Calculated properties

rhombohedral perovskite BiAlO3 (+2.4% axial strain in the [0001] direction) was studied in PET-MAD-S 1.6 (machine-learned potential), where its energy difference ΔE with respect to the unstrained lattice equals 4.475 meV/atom and its stress along the uniaxial loading direction (positive for tension) equals 5.337 GPa.

Within GGA-PBEsol, C54 TiSi2 (-2.4% (010) biaxial strain, out-of-plane dimension fixed) (remark: doubtful: it includes the strain energy of another functional's geometry) is found to have an energy difference ΔE with respect to the unstrained lattice of 7.236 meV/atom.

ordered NbAs0.5P1.5 (Cm, #8) (-2.25% [001] uniaxial strain, lateral dimensions fixed) was studied in MACE-MPA-0 (machine-learned potential), where its energy difference ΔE with respect to the unstrained lattice equals 7.314 meV/atom and its stress along the uniaxial loading direction (positive for tension) equals -6.366 GPa.

Within CHGNet 0.3.0 (machine-learned potential), Co6Cu (R-3m, #166) ((0001)-plane biaxial strain: +2%) is found to have an energy difference ΔE with respect to the unstrained lattice of 6.510 meV/atom and a mean in-plane stress (negative in compression) of 4.935 GPa.

Within GGA-PBE, MgZnTe2 (P-4m2) (+2% biaxial strain in the (001) plane) is found to have an energy difference ΔE with respect to the unstrained lattice of 3.430 meV/atom and a mean in-plane stress (negative in compression) of 0.886 GPa.

Within rVV10, a freestanding sheet of PtSSe (biaxial in-plane strain ε = -0.8%) is found to have an energy difference ΔE with respect to the unstrained lattice of 1.562 meV/atom and an average in-plane stress σ2D (+ tensile, − compressive) of -0.782 N/m.

A sheet of Pt2SSe3 (+2% biaxial strain in its plane) was studied in PET-OMAD-S (machine-learned potential), where its energy difference ΔE with respect to the unstrained lattice equals 7.220 meV/atom and its average in-plane stress σ2D (+ tensile, − compressive) equals 1.447 N/m.

Within PBE+D3, InGaSb2 (P3m1) (+2% biaxial strain in the (0001) plane) is found to have an energy difference ΔE with respect to the unstrained lattice of 7.440 meV/atom and a mean in-plane stress (negative in compression) of 1.759 GPa.

Hf2WVO8 (C2/m, #12) (-3% (001) biaxial strain, out-of-plane dimension fixed) was studied in MACE-MPA-0 (machine-learned potential), where its energy difference ΔE with respect to the unstrained lattice equals 31.36 meV/atom and its mean in-plane stress (negative in compression) equals -14.00 GPa.

Within EAM (force field), Fe2Co3PdNi2 (Pmm2, #25) (strained +2.4% in shear between [001] and [010]) is found to have an energy difference ΔE with respect to the unstrained lattice of 2.038 meV/atom and a τ_shear of 2.320 GPa.

RbAlPBr (Cc, #9) ((100)-plane biaxial strain: +1%) was studied in GGA-PBEsol, where its energy difference ΔE with respect to the unstrained lattice equals 0.534 meV/atom and its mean in-plane stress (negative in compression) equals 0.310 GPa.

Within PET-OMat-S (machine-learned potential), Zr3S4 (Cmmm, #65) ((100)-plane biaxial strain: -1.5%) is found to have an energy difference ΔE with respect to the unstrained lattice of 4.632 meV/atom and a mean in-plane stress (negative in compression) of -2.570 GPa.

Ti2W5 (Fmmm, #69) (+2% axial strain in the [100] direction) was studied in PET-OMAD-S (machine-learned potential), where its energy difference ΔE with respect to the unstrained lattice equals 3.999 meV/atom and its stress along the uniaxial loading direction (positive for tension) equals 4.124 GPa.

ordered W0.25Mo0.75Se2 (P-6m2, #187) (+1% [1-100] uniaxial strain, lateral dimensions fixed) was studied in rev-vdW-DF2, where its energy difference ΔE with respect to the unstrained lattice equals 1.131 meV/atom and its stress along the uniaxial loading direction (positive for tension) equals 1.702 GPa.

hexagonal Na3Sb (+1.5% (0001) biaxial strain, out-of-plane dimension fixed) was studied in PET-OMAD-S (machine-learned potential), where its energy difference ΔE with respect to the unstrained lattice equals 2.148 meV/atom and its mean in-plane stress (negative in compression) equals 0.767 GPa.

Within r²SCAN, Ba2Ta2O7 (Imma, #74) ((010)-plane biaxial strain: +2.25%) is found to have an energy difference ΔE with respect to the unstrained lattice of 11.02 meV/atom and a mean in-plane stress (negative in compression) of 5.339 GPa.

Within MACE-MPA-0 (machine-learned potential), Ni3In2Bi2 (C2/m) (+1.2% biaxial strain in the (010) plane) is found to have an energy difference ΔE with respect to the unstrained lattice of 1.297 meV/atom and a mean in-plane stress (negative in compression) of 0.842 GPa.

Within CHGNet 0.3.0 (machine-learned potential), cubic WO3 ((110)-plane biaxial strain: +2%) is found to have an energy difference ΔE with respect to the unstrained lattice of 13.07 meV/atom and a mean in-plane stress (negative in compression) of 7.369 GPa.

HgZn2Sn3P6 (P-4m2, #115) ((110)-plane biaxial strain: +2%) was studied in GGA-PBE, where its energy difference ΔE with respect to the unstrained lattice equals 5.059 meV/atom and its mean in-plane stress (negative in compression) equals 1.711 GPa.

Within PET-MAD-S 1.6 (machine-learned potential), CdCuZnTe3 (Imm2, #44) (+0.5% axial strain in the [010] direction) is found to have an energy difference ΔE with respect to the unstrained lattice of 0.091 meV/atom and a stress along the uniaxial loading direction (positive for tension) of 0.200 GPa.

Within PET-OMat-S (machine-learned potential), GeHf5N8 (I-4, #82) (+2% (001) biaxial strain, out-of-plane dimension fixed) is found to have an energy difference ΔE with respect to the unstrained lattice of 8.526 meV/atom and a mean in-plane stress (negative in compression) of 5.011 GPa.

Within SevenNet-0 (machine-learned potential), PbLaScO4 (I4mm) (-1.5% uniaxial strain along [001]) is found to have an energy difference ΔE with respect to the unstrained lattice of 0.264 meV/atom and a stress along the uniaxial loading direction (positive for tension) of -0.390 GPa.

Within GGA-PBEsol, a sheet of C (+1% biaxial strain in its plane) is found to have an energy difference ΔE with respect to the unstrained lattice of 5.420 meV/atom and an average in-plane stress σ2D (+ tensile, − compressive) of 4.069 N/m.

Within PET-MAD-S 1.6 (machine-learned potential), a sheet of Ga6Te3Se2S (+3% uniaxial strain along a shortest lattice vector) is found to have an energy difference ΔE with respect to the unstrained lattice of 5.633 meV/atom and a 2D uniaxial stress σ (positive in tension) of 1.792 N/m.

Within PET-OMat-S (machine-learned potential), antiperovskite Co3SnC (Pm-3m) (+2.4% biaxial strain in the (001) plane) is found to have an energy difference ΔE with respect to the unstrained lattice of 12.53 meV/atom and a mean in-plane stress (negative in compression) of 7.207 GPa.

Within GGA-PBEsol, InAlO3 (R32, #155) (+2.25% axial strain in the [1-100] direction) is found to have an energy difference ΔE with respect to the unstrained lattice of 3.957 meV/atom and a stress along the uniaxial loading direction (positive for tension) of 5.458 GPa.

Within PET-MAD-S 1.6 (machine-learned potential), ordered W0.75Mo0.25O3 (Amm2, #38) (+1.2% axial strain in the [010] direction) is found to have an energy difference ΔE with respect to the unstrained lattice of 1.282 meV/atom and a stress along the uniaxial loading direction (positive for tension) of 2.452 GPa.

TiCo2NiSi2 (Pmc21, #26) (+3% [100] uniaxial strain, lateral dimensions fixed) was studied in GGA-PBEsol (remark: doubtful), where its energy difference ΔE with respect to the unstrained lattice equals 8.725 meV/atom.

ordered Sc0.5Ga0.5N (P4/mmm, #123) (+1.6% [110] uniaxial strain, lateral dimensions fixed) was studied in PET-MAD-S 1.6+D3(BJ) (machine-learned potential), where its energy difference ΔE with respect to the unstrained lattice equals 3.132 meV/atom and its stress along the uniaxial loading direction (positive for tension) equals 5.796 GPa.

zinc-blende ZnSe (F-43m) (-1.5% biaxial strain in the (110) plane) was studied in Stillinger-Weber (force field), where its energy difference ΔE with respect to the unstrained lattice equals 3.443 meV/atom and its mean in-plane stress (negative in compression) equals -1.646 GPa.

Within EAM (force field), CuAl2-type Zr2Ni ((100)-plane biaxial strain: +1.5%) is found to have an energy difference ΔE with respect to the unstrained lattice of 2.024 meV/atom and a mean in-plane stress (negative in compression) of 1.240 GPa.

β-SrSi2 (I41/amd, #141) ((110)-plane biaxial strain: +1.5%) was studied in PET-OMat-S (machine-learned potential), where its energy difference ΔE with respect to the unstrained lattice equals 3.805 meV/atom and its mean in-plane stress (negative in compression) equals 1.784 GPa.